Calculated properties

We ran RPBE on r2SCAN geometries on dissolved Sc in RhAl (space group Pm-3m) (rich limits set by the pure elements or spontaneous vacancies, ignoring other compounds) (remark: the same calculation in r2SCAN missed its lab check) and found that its equilibrium activation energy for diffusion by the Al vacancy mechanism, relative to its most stable site (Rh-rich limit) is 2.00 eV and its Al-rich equilibrium activation enthalpy of diffusion via V_Al, with its most stable site as the zero of energy is 3.59 eV.
We ran RPBE on r2SCAN geometries on osmium impurity atoms dissolved in PtAl2 (space group Fm-3m) (chemical potentials bounded by the elemental phases or spontaneous vacancy formation, competing compounds not considered) (remark: the same calculation in r2SCAN missed its lab check) and found that its equilibrium activation energy for diffusion by the Al vacancy mechanism, relative to its most stable site (Pt-rich limit) is 2.27 eV and its Al-rich equilibrium activation enthalpy of diffusion via V_Al, with its most stable site as the zero of energy is 6.74 eV.
When niobium impurity atoms dissolved in CuAl2 (space group I4/mcm) (chemical potentials bounded by the elemental phases or spontaneous vacancy formation, competing compounds not considered) is calculated with optB86b-vdW on r2SCAN geometries (remark: the same calculation in r2SCAN missed its lab check), the equilibrium activation energy for diffusion by the Al vacancy mechanism, relative to its most stable site (Cu-rich limit) is 1.83 eV and the Al-rich equilibrium activation enthalpy of diffusion via V_Al, with its most stable site as the zero of energy is 2.07 eV.
When dissolved Zn in NbAl3 (space group I4/mmm) (rich limits set by the pure elements or spontaneous vacancies, ignoring other compounds) is calculated with PBEsol on r2SCAN geometries (remark: the same calculation in r2SCAN missed its lab check), the equilibrium activation energy for diffusion by the Al vacancy mechanism, relative to its most stable site (Nb-rich limit) is 2.88 eV and the Al-rich equilibrium activation enthalpy of diffusion via V_Al, with its most stable site as the zero of energy is 3.44 eV.
When dissolved Ir in NiAl (space group Pm-3m) (rich limits set by the pure elements or spontaneous vacancies, ignoring other compounds) is calculated with PBEsol on r2SCAN geometries (remark: the same calculation in r2SCAN missed its lab check; this route is in doubt), the equilibrium activation energy for diffusion by the Al vacancy mechanism, relative to its most stable site (Ni-rich limit) is 3.22 eV and the Al-rich equilibrium activation enthalpy of diffusion via V_Al, with its most stable site as the zero of energy is 6.57 eV.